Simulation summary

When the Ti + Co system (two neutral atoms in free space) (lowest state found, E(AB) − E(A) − E(B)) is calculated with scalar-relativistic Hartree-Fock (remark: not checked against measurements), the interatomic potential energy U(r) at r = 0.2 Å is 11000.0 eV, the interatomic potential energy U(r) at r = 0.25 Å is 6711.7 eV, the interatomic potential energy U(r) at r = 0.3 Å is 4294.5 eV, the interatomic potential energy U(r) at r = 0.35 Å is 2890.4 eV, the interatomic potential energy U(r) at r = 0.4 Å is 2041.0 eV and the interatomic potential energy U(r) at r = 0.45 Å is 1489.9 eV.

When the Ba + Hf system (two neutral atoms in free space) (lowest state found, E(AB) − E(A) − E(B)) is calculated with scalar-relativistic PBE0 (remark: not checked against measurements; lacks spin-orbit coupling, which matters here), the interatomic potential energy U(r) at r = 1.1 Å is 201.1 eV, the interatomic potential energy U(r) at r = 1.2 Å is 133.9 eV, the interatomic potential energy U(r) at r = 1.3 Å is 90.32 eV, the interatomic potential energy U(r) at r = 1.4 Å is 60.73 eV, the interatomic potential energy U(r) at r = 1.5 Å is 40.84 eV and the interatomic potential energy U(r) at r = 1.6 Å is 27.48 eV.

We ran scalar-relativistic CCSD(T) on the Zr + Mo system (two neutral atoms in free space) (lowest state found, E(AB) − E(A) − E(B)) (remark: not checked against measurements) and found that its interatomic potential energy U(r) at r = 0.5 Å is 2469.4 eV, its interatomic potential energy U(r) at r = 0.6 Å is 1374.7 eV, its interatomic potential energy U(r) at r = 0.7 Å is 824.8 eV, its interatomic potential energy U(r) at r = 0.8 Å is 505.9 eV, its interatomic potential energy U(r) at r = 0.9 Å is 307.1 eV and its interatomic potential energy U(r) at r = 1 Å is 184.9 eV.

We ran scalar-relativistic MP2 on the Xe + Pb system (two neutral atoms in free space) (lowest state found, E(AB) − E(A) − E(B)) (remark: not checked against measurements; lacks spin-orbit coupling, which matters here) and found that its interatomic potential energy U(r) at r = 2 Å is 10.18 eV, its interatomic potential energy U(r) at r = 2.2 Å is 5.034 eV, its interatomic potential energy U(r) at r = 2.4 Å is 2.378 eV, its interatomic potential energy U(r) at r = 2.6 Å is 1.024 eV, its interatomic potential energy U(r) at r = 2.8 Å is 0.355 eV and its interatomic potential energy U(r) at r = 3 Å is 0.045 eV.

We ran scalar-relativistic Hartree-Fock on an isolated pair of neutral P and Kr atoms (lowest electronic state found, relative to the separate atoms) (remark: not checked against measurements) and found that its interatomic potential energy U(r) at r = 0.2 Å is 10141.5 eV, its interatomic potential energy U(r) at r = 0.25 Å is 6264.6 eV, its interatomic potential energy U(r) at r = 0.3 Å is 4071.7 eV, its interatomic potential energy U(r) at r = 0.35 Å is 2788.1 eV, its interatomic potential energy U(r) at r = 0.4 Å is 2001.1 eV and its interatomic potential energy U(r) at r = 0.45 Å is 1487.9 eV.

When an isolated pair of neutral Si and Ba atoms (lowest electronic state found, relative to the separate atoms) is calculated with scalar-relativistic CCSD(T) (remark: not checked against measurements), the interatomic potential energy U(r) at r = 0.6 Å is 847.6 eV, the interatomic potential energy U(r) at r = 0.7 Å is 514.7 eV, the interatomic potential energy U(r) at r = 0.8 Å is 326.3 eV, the interatomic potential energy U(r) at r = 0.9 Å is 219.1 eV, the interatomic potential energy U(r) at r = 1 Å is 153.7 eV and the interatomic potential energy U(r) at r = 1.1 Å is 108.9 eV.

When the N + Cl system (two neutral atoms in free space) (lowest state found, E(AB) − E(A) − E(B)) is calculated with scalar-relativistic ωB97M-V (remark: not checked against measurements), the interatomic potential energy U(r) at r = 0.1 Å is 8948.8 eV, the interatomic potential energy U(r) at r = 0.125 Å is 6293.2 eV, the interatomic potential energy U(r) at r = 0.15 Å is 4661.1 eV, the interatomic potential energy U(r) at r = 0.2 Å is 2803.9 eV, the interatomic potential energy U(r) at r = 0.25 Å is 1793.3 eV and the interatomic potential energy U(r) at r = 0.3 Å is 1191.5 eV.

When an isolated pair of neutral Sb and Re atoms (lowest electronic state found, relative to the separate atoms) is calculated with scalar-relativistic r²SCAN (remark: not checked against measurements; lacks spin-orbit coupling, which matters here), the interatomic potential energy U(r) at r = 1.1 Å is 192.4 eV, the interatomic potential energy U(r) at r = 1.2 Å is 125.5 eV, the interatomic potential energy U(r) at r = 1.3 Å is 82.40 eV, the interatomic potential energy U(r) at r = 1.4 Å is 54.69 eV, the interatomic potential energy U(r) at r = 1.5 Å is 35.67 eV and the interatomic potential energy U(r) at r = 1.6 Å is 22.86 eV.

When the Si + Pt system (two neutral atoms in free space) (lowest state found, E(AB) − E(A) − E(B)) is calculated with scalar-relativistic PBE0 (remark: not checked against measurements), the interatomic potential energy U(r) at r = 0.25 Å is 10160.4 eV, the interatomic potential energy U(r) at r = 0.3 Å is 6499.1 eV, the interatomic potential energy U(r) at r = 0.35 Å is 4368.0 eV, the interatomic potential energy U(r) at r = 0.4 Å is 3040.2 eV, the interatomic potential energy U(r) at r = 0.45 Å is 2159.9 eV and the interatomic potential energy U(r) at r = 0.5 Å is 1560.7 eV.

When the C + Se system (two neutral atoms in free space) (lowest state found, E(AB) − E(A) − E(B)) is calculated with scalar-relativistic MP2 (remark: not checked against measurements), the interatomic potential energy U(r) at r = 0.9 Å is 55.91 eV, the interatomic potential energy U(r) at r = 1 Å is 31.08 eV, the interatomic potential energy U(r) at r = 1.1 Å is 15.19 eV, the interatomic potential energy U(r) at r = 1.2 Å is 5.331 eV, the interatomic potential energy U(r) at r = 1.3 Å is -0.561 eV and the interatomic potential energy U(r) at r = 1.4 Å is -3.904 eV.

We ran scalar-relativistic PBE0 on an isolated pair of neutral Ne and Ir atoms (lowest electronic state found, relative to the separate atoms) (remark: not checked against measurements; lacks spin-orbit coupling, which matters here) and found that its interatomic potential energy U(r) at r = 1.5 Å is 8.178 eV, its interatomic potential energy U(r) at r = 1.6 Å is 5.234 eV, its interatomic potential energy U(r) at r = 1.8 Å is 2.518 eV, its interatomic potential energy U(r) at r = 2 Å is 1.262 eV, its interatomic potential energy U(r) at r = 2.2 Å is 0.619 eV and its interatomic potential energy U(r) at r = 2.4 Å is 0.301 eV.

We ran scalar-relativistic MP2 on the Se + Mo system (two neutral atoms in free space) (lowest state found, E(AB) − E(A) − E(B)) (remark: not checked against measurements) and found that its interatomic potential energy U(r) at r = 1 Å is 169.1 eV, its interatomic potential energy U(r) at r = 1.1 Å is 108.6 eV, its interatomic potential energy U(r) at r = 1.3 Å is 44.58 eV, its interatomic potential energy U(r) at r = 1.4 Å is 27.45 eV, its interatomic potential energy U(r) at r = 1.5 Å is 15.81 eV and its interatomic potential energy U(r) at r = 1.6 Å is 8.277 eV.

We ran scalar-relativistic r²SCAN on the Ca + Cu system (two neutral atoms in free space) (lowest state found, E(AB) − E(A) − E(B)) (remark: not checked against measurements) and found that its interatomic potential energy U(r) at r = 0.2 Å is 10786.0 eV, its interatomic potential energy U(r) at r = 0.25 Å is 6602.8 eV, its interatomic potential energy U(r) at r = 0.3 Å is 4238.2 eV, its interatomic potential energy U(r) at r = 0.35 Å is 2860.6 eV, its interatomic potential energy U(r) at r = 0.4 Å is 2024.3 eV and its interatomic potential energy U(r) at r = 0.45 Å is 1481.0 eV.

We ran scalar-relativistic MP2 on an isolated pair of neutral Nb and Sb atoms (lowest electronic state found, relative to the separate atoms) (remark: not checked against measurements) and found that its interatomic potential energy U(r) at r = 0.9 Å is 374.9 eV, its interatomic potential energy U(r) at r = 1 Å is 243.2 eV, its interatomic potential energy U(r) at r = 1.1 Å is 161.9 eV, its interatomic potential energy U(r) at r = 1.2 Å is 108.8 eV, its interatomic potential energy U(r) at r = 1.3 Å is 73.21 eV and its interatomic potential energy U(r) at r = 1.5 Å is 32.32 eV.

We ran scalar-relativistic LDA on the Si + As system (two neutral atoms in free space) (lowest state found, E(AB) − E(A) − E(B)) (remark: not checked against measurements) and found that its interatomic potential energy U(r) at r = 0.5 Å is 921.3 eV, its interatomic potential energy U(r) at r = 0.6 Å is 525.2 eV, its interatomic potential energy U(r) at r = 0.7 Å is 299.4 eV, its interatomic potential energy U(r) at r = 0.8 Å is 178.4 eV, its interatomic potential energy U(r) at r = 0.9 Å is 111.6 eV and its interatomic potential energy U(r) at r = 1 Å is 72.17 eV.

We ran scalar-relativistic r²SCAN on the C + Nb system (two neutral atoms in free space) (lowest state found, E(AB) − E(A) − E(B)) (remark: not checked against measurements) and found that its interatomic potential energy U(r) at r = 0.9 Å is 59.68 eV, its interatomic potential energy U(r) at r = 1 Å is 32.89 eV, its interatomic potential energy U(r) at r = 1.1 Å is 16.51 eV, its interatomic potential energy U(r) at r = 1.2 Å is 6.831 eV, its interatomic potential energy U(r) at r = 1.3 Å is 1.115 eV and its interatomic potential energy U(r) at r = 1.4 Å is -2.200 eV.

We ran scalar-relativistic LDA on the Br + Re system (two neutral atoms in free space) (lowest state found, E(AB) − E(A) − E(B)) (remark: not checked against measurements; lacks spin-orbit coupling, which matters here) and found that its interatomic potential energy U(r) at r = 1.8 Å is 1.102 eV, its interatomic potential energy U(r) at r = 2 Å is -2.555 eV and its interatomic potential energy U(r) at r = 2.2 Å is -3.617 eV.

When the Al + Cd system (two neutral atoms in free space) (lowest state found, E(AB) − E(A) − E(B)) is calculated with scalar-relativistic PBE0 (remark: not checked against measurements), the interatomic potential energy U(r) at r = 0.5 Å is 1179.7 eV, the interatomic potential energy U(r) at r = 0.6 Å is 676.8 eV, the interatomic potential energy U(r) at r = 0.7 Å is 416.4 eV, the interatomic potential energy U(r) at r = 0.8 Å is 267.5 eV, the interatomic potential energy U(r) at r = 0.9 Å is 168.2 eV and the interatomic potential energy U(r) at r = 1 Å is 105.2 eV.

When the Fe + Tl system (two neutral atoms in free space) (lowest state found, E(AB) − E(A) − E(B)) is calculated with scalar-relativistic MP2 (remark: not checked against measurements), the interatomic potential energy U(r) at r = 0.35 Å is 7559.1 eV and the interatomic potential energy U(r) at r = 0.8 Å is 461.6 eV.

When the V + Br system (two neutral atoms in free space) (lowest state found, E(AB) − E(A) − E(B)) is calculated with scalar-relativistic Hartree-Fock (remark: not checked against measurements), the interatomic potential energy U(r) at r = 0.25 Å is 8575.3 eV, the interatomic potential energy U(r) at r = 0.3 Å is 5607.2 eV, the interatomic potential energy U(r) at r = 0.35 Å is 3891.5 eV, the interatomic potential energy U(r) at r = 0.4 Å is 2671.2 eV, the interatomic potential energy U(r) at r = 0.45 Å is 1867.3 eV and the interatomic potential energy U(r) at r = 0.5 Å is 1348.0 eV.

We ran scalar-relativistic MP2 on the In + Re system (two neutral atoms in free space) (lowest state found, E(AB) − E(A) − E(B)) (remark: not checked against measurements; lacks spin-orbit coupling, which matters here) and found that its interatomic potential energy U(r) at r = 1.1 Å is 182.2 eV, its interatomic potential energy U(r) at r = 1.2 Å is 119.3 eV, its interatomic potential energy U(r) at r = 1.3 Å is 78.71 eV, its interatomic potential energy U(r) at r = 1.4 Å is 52.37 eV, its interatomic potential energy U(r) at r = 1.5 Å is 35.40 eV and its interatomic potential energy U(r) at r = 1.6 Å is 23.31 eV.

We ran scalar-relativistic CCSD(T) on the He + Bi system (two neutral atoms in free space) (lowest state found, E(AB) − E(A) − E(B)) (remark: not checked against measurements; lacks spin-orbit coupling, which matters here) and found that its interatomic potential energy U(r) at r = 3.25 Å is 0.038 eV.

We ran scalar-relativistic Hartree-Fock on an isolated pair of neutral Cl and Mo atoms (lowest electronic state found, relative to the separate atoms) (remark: not checked against measurements) and found that its interatomic potential energy U(r) at r = 0.6 Å is 762.4 eV, its interatomic potential energy U(r) at r = 0.7 Å is 471.6 eV, its interatomic potential energy U(r) at r = 0.8 Å is 298.7 eV, its interatomic potential energy U(r) at r = 0.9 Å is 189.3 eV, its interatomic potential energy U(r) at r = 1 Å is 121.8 eV and its interatomic potential energy U(r) at r = 1.1 Å is 79.40 eV.

When an isolated pair of neutral Cu and Sn atoms (lowest electronic state found, relative to the separate atoms) is calculated with scalar-relativistic MP2 (remark: not checked against measurements), the interatomic potential energy U(r) at r = 0.8 Å is 411.1 eV, the interatomic potential energy U(r) at r = 0.9 Å is 259.3 eV, the interatomic potential energy U(r) at r = 1 Å is 162.5 eV, the interatomic potential energy U(r) at r = 1.1 Å is 100.0 eV, the interatomic potential energy U(r) at r = 1.2 Å is 61.74 eV and the interatomic potential energy U(r) at r = 1.3 Å is 38.28 eV.

We ran scalar-relativistic CCSD(T) on an isolated pair of neutral Y and Ba atoms (lowest electronic state found, relative to the separate atoms) (remark: not checked against measurements) and found that its interatomic potential energy U(r) at r = 2.8 Å is 0.357 eV.

We ran scalar-relativistic MP2 on the Rb + Bi system (two neutral atoms in free space) (lowest state found, E(AB) − E(A) − E(B)) (remark: not checked against measurements; lacks spin-orbit coupling, which matters here) and found that its interatomic potential energy U(r) at r = 3 Å is -0.447 eV.

When the B + Ca system (two neutral atoms in free space) (lowest state found, E(AB) − E(A) − E(B)) is calculated with scalar-relativistic PBE0 (remark: not checked against measurements), the interatomic potential energy U(r) at r = 1.4 Å is 5.495 eV, the interatomic potential energy U(r) at r = 1.5 Å is 3.849 eV, the interatomic potential energy U(r) at r = 1.6 Å is 2.624 eV, the interatomic potential energy U(r) at r = 1.8 Å is 0.567 eV, the interatomic potential energy U(r) at r = 2 Å is -0.604 eV and the interatomic potential energy U(r) at r = 2.2 Å is -1.046 eV.

When the Cl + Xe system (two neutral atoms in free space) (lowest state found, E(AB) − E(A) − E(B)) is calculated with scalar-relativistic PBE0 (remark: not checked against measurements), the interatomic potential energy U(r) at r = 0.25 Å is 9503.4 eV, the interatomic potential energy U(r) at r = 0.3 Å is 6305.5 eV, the interatomic potential energy U(r) at r = 0.35 Å is 4254.7 eV, the interatomic potential energy U(r) at r = 0.4 Å is 2988.7 eV, the interatomic potential energy U(r) at r = 0.45 Å is 2177.2 eV and the interatomic potential energy U(r) at r = 0.5 Å is 1637.1 eV.

When the B + Cu system (two neutral atoms in free space) (lowest state found, E(AB) − E(A) − E(B)) is calculated with scalar-relativistic CCSD(T) (remark: not checked against measurements), the interatomic potential energy U(r) at r = 0.1 Å is 10240.5 eV, the interatomic potential energy U(r) at r = 0.125 Å is 7124.6 eV, the interatomic potential energy U(r) at r = 0.15 Å is 5174.6 eV, the interatomic potential energy U(r) at r = 0.2 Å is 2943.7 eV, the interatomic potential energy U(r) at r = 0.25 Å is 1805.2 eV and the interatomic potential energy U(r) at r = 0.3 Å is 1181.2 eV.

We ran scalar-relativistic Hartree-Fock on an isolated pair of neutral Sb and Hf atoms (lowest electronic state found, relative to the separate atoms) (remark: not checked against measurements) and found that its interatomic potential energy U(r) at r = 0.4 Å is 8107.5 eV, its interatomic potential energy U(r) at r = 0.45 Å is 5576.0 eV, its interatomic potential energy U(r) at r = 0.5 Å is 3954.7 eV, its interatomic potential energy U(r) at r = 0.6 Å is 2148.2 eV, its interatomic potential energy U(r) at r = 0.7 Å is 1232.4 eV and its interatomic potential energy U(r) at r = 0.8 Å is 728.3 eV.

We ran scalar-relativistic PBE0 on the Ru + Tl system (two neutral atoms in free space) (lowest state found, E(AB) − E(A) − E(B)) (remark: not checked against measurements; lacks spin-orbit coupling, which matters here) and found that its interatomic potential energy U(r) at r = 1.1 Å is 186.2 eV, its interatomic potential energy U(r) at r = 1.2 Å is 122.0 eV, its interatomic potential energy U(r) at r = 1.3 Å is 80.32 eV, its interatomic potential energy U(r) at r = 1.4 Å is 52.87 eV, its interatomic potential energy U(r) at r = 1.5 Å is 34.69 eV and its interatomic potential energy U(r) at r = 1.6 Å is 22.56 eV.

When the P + As system (two neutral atoms in free space) (lowest state found, E(AB) − E(A) − E(B)) is calculated with scalar-relativistic r²SCAN (remark: not checked against measurements), the interatomic potential energy U(r) at r = 0.5 Å is 992.8 eV, the interatomic potential energy U(r) at r = 0.6 Å is 557.6 eV, the interatomic potential energy U(r) at r = 0.7 Å is 318.9 eV, the interatomic potential energy U(r) at r = 0.8 Å is 193.4 eV, the interatomic potential energy U(r) at r = 0.9 Å is 123.3 eV and the interatomic potential energy U(r) at r = 1 Å is 80.73 eV.